First-principles data

* Sr4Ca2SnGeTe8 in C2/m: r²SCAN energy of mixing from Sr2CaSnTe4 and Sr2CaGeTe4 in the P2/m structure 2.087 meV/atom